Simulation summary

compound & case & method & remark & result \\
\hline
α-cristobalite SiO2(101) with 4.9 single silanols per nm² & reaction In-O-H* + Hf(NMe2)4 → In-O-Hf(NMe2)3* + HNMe2 (next cycle's ligand exchange; following O-H* + InMe3 → O-InMe2* + CH4 and then O-InMe2* + H2O → O-InMe(OH)* + CH4 and then O-InMe(OH)* + H2O → O-In(OH)2* + CH4; the grafted In is bonded to one O and one OH of the surface), 1.63 nm² cell & transition-state theory on rev-vdW-DF2//r2SCAN+rVV10 & r2SCAN+rVV10 missed its lab check on barriers; a barrierless path may exist; a lower path may exist; the products lie above the transition state & lg(k/s⁻¹), adsorbed state → TS, at 100 °C 7.4; lg(k/s⁻¹), adsorbed state → TS, at 200 °C 8.4; lg(k/s⁻¹), adsorbed state → TS, at 300 °C 9.1; lg(k/s⁻¹), adsorbed state → TS, at 400 °C 9.6 \\
Cl/Si(001)-(2×1) & reaction SiCl2(g) + Cl* → SiCl3* (insertion in a surface bond) at a surface Ge atom next to Si, surface cell area 2.36 nm² & transition-state theory on ωB97M-V//r2SCAN+rVV10 with a CCSD(T) cluster correction & not checked against measurements & lg(k/s⁻¹), adsorbed state → TS, at 800 °C 9.9 \\
clean Si$_{0.5}$Ge$_{0.5}$(001)-(2×1) strained to Si (−2.0%) & reaction Al (adatom) + Si (top layer) → Al (top layer) + Si (adatom) (an adatom's exchange into the top layer), surface cell area 2.36 nm² & transition-state theory on HSE06-D3(BJ)//r2SCAN+rVV10 & not checked against measurements; one random arrangement of the alloy & log10 of the rate constant in s⁻¹ at 400 °C 3.6; log10 of the rate constant in s⁻¹ at 600 °C 5.8; log10 of the rate constant in s⁻¹ at 800 °C 7.2; log10 of the rate constant in s⁻¹ at 1000 °C 8.2 \\
mono-Cl-terminated Si(100)-(2×1) (one Cl bonded to each dimer atom) & etch step (*Ge)SiCl3 → *GeCl + SiCl2(g) (SiCl2 leaving; once the site has reacted with 2 Cl2; Ge in place of two of the site's Si neighbours), surface unit cell of 1.18 nm² & transition-state theory on r2SCAN+rVV10 & this method missed its lab check on barriers; includes the strain of a crowded layer & log10 of the rate constant for crossing the barrier (in s⁻¹) at 25 °C -8.7; log10 of the rate constant for crossing the barrier (in s⁻¹) at 250 °C 0.7; log10 of the rate constant for crossing the barrier (in s⁻¹) at 600 °C 5.7 \\
CaF$_2$(111) surface & ligand transfer F* + BCl3 → Cl* + BFCl2, which hands Cl to a top Ca atom (originally bonded to 7 F), surface unit cell of 1.52 nm² & transition-state theory on rev-vdW-DF2//r2SCAN+rVV10 & r2SCAN+rVV10 missed its lab check on barriers; a lower path may exist; the products lie above the transition state; the saddle may be that of another motion & log10 of the rate coefficient in s⁻¹ for crossing the activation barrier from the adsorbed state, 150 °C 8.9; log10 of the rate coefficient in s⁻¹ for crossing the activation barrier from the adsorbed state, 250 °C 9.6; log10 of the rate coefficient in s⁻¹ for crossing the activation barrier from the adsorbed state, 350 °C 10.1 \\
hydroxylated α-Al2O3(0001), with 15.3 bridging OH per nm² & reaction O-AlMe2* + O3 → O-AlMe(OOOMe)* (oxidant's insertion; following O-H* + AlMe3 → O-AlMe2* + CH4; the grafted Al is bonded to one O and one OH of the surface), 1.37 nm² cell & transition-state theory on rev-vdW-DF2//r2SCAN+rVV10 & not checked against measurements; a barrierless path may exist; a lower path may exist; a spin crossing wasn't calculated; its electronic state is in doubt; one determinant describes ozone poorly; the surface has already gained unpaired spins & lg(k/s⁻¹), adsorbed state → TS, at 100 °C 10.3; lg(k/s⁻¹), adsorbed state → TS, at 200 °C 10.6; lg(k/s⁻¹), adsorbed state → TS, at 300 °C 10.8; lg(k/s⁻¹), adsorbed state → TS, at 400 °C 11.0 \\
β-Si$_3$N$_4$(10$\bar{1}$0) surface with 4.5 NH$_2$/nm² and 4.5 NH/nm² & reaction N-H* + HfCl4 → N-HfCl3* + HCl (first ligand exchange), surface cell area 1.32 nm² & transition-state theory on ωB97M-V//r2SCAN+rVV10 & r2SCAN+rVV10 missed its lab check on barriers; the products lie above the transition state & lg(k/s⁻¹), adsorbed state → TS, at 100 °C 4.4; lg(k/s⁻¹), adsorbed state → TS, at 200 °C 6.1; lg(k/s⁻¹), adsorbed state → TS, at 300 °C 7.2; lg(k/s⁻¹), adsorbed state → TS, at 400 °C 8.0 \\
H-precovered 4H-SiC(000$\bar{1}$) surface with bilayer steps, bare only where the reaction needs open sites & reaction SiH2Cl* + H* → SiH2* + HCl(g) (elimination from an adsorbed fragment; the group's Cl leaves with the other site's H, and its Si atom bonds to that site) at two neighbouring atoms of a step's edge (Si-SiH2Cl and Si-H), surface cell area 2.62 nm² & transition-state theory on RPBE//r2SCAN+rVV10 & not checked against measurements & log10 of the rate constant in s⁻¹ at 1100 °C 4.7; log10 of the rate constant in s⁻¹ at 1350 °C 6.1; log10 of the rate constant in s⁻¹ at 1600 °C 7.1 \\